Calculated properties

LDA gives Ca4N2ClI [P-6m2] an average volume per atom of 19.5 Å3/atom.